DFT results

When VTaCN (P6̄m2) is calculated with DFT (PBEsol), the computed energy band gap is 0.00 eV.